Computed values

With PBEsol on r2SCAN+rVV10 geometries, we obtain for TiO₂:Al (rutile, 2 Al_Ti + 1 V_O in 16 f.u.) (lowest arrangement found, (100) film at 0% biaxial strain, space group Fmm2, the ideal rutile cell's axes) (remark: this method missed its lab check; functionals give different space groups) an ε∞ along a of 6.22, a high-frequency relative permittivity ε∞ in the b direction of 6.22 and an ε∞ (E ∥ c) of 7.68.

With PBEsol on r2SCAN+rVV10 geometries, we obtain for SrTiO₃ perovskite ((111) film clamped to the lattice of CaRuO3, space group P-1, pseudocubic axes a ≤ b ≤ c) (remark: this method missed its lab check) an ε∞ along a of 6.29, a high-frequency relative permittivity ε∞ in the b direction of 6.31 and an ε∞ (E ∥ c) of 6.28.

Calculations on Ruddlesden-Popper Ba2ZrO4 ((001) film at 0% biaxial strain, space group P42/ncm, the ideal Ruddlesden-Popper cell's axes a ≤ b) with DFT-LDA (remark: the same calculation in PBEsol on the r2SCAN+rVV10 structure missed its lab check; functionals give different space groups) yield an ε∞ along a of 4.52, a high-frequency relative permittivity ε∞ in the b direction of 4.52 and an ε∞ (E ∥ c) of 4.66.

Calculations on anatase TiO2 with 6 Ge for Ti in 8 formula units (one quasi-random cell, stress-free, space group C2/m, the ideal anatase cell's axes a ≤ b) with DFT (PBEsol) (remark: the same calculation in PBEsol on the r2SCAN+rVV10 structure missed its lab check) yield an ε∞ along a of 4.62, a high-frequency relative permittivity ε∞ in the b direction of 4.61 and an ε∞ (E ∥ c) of 4.67.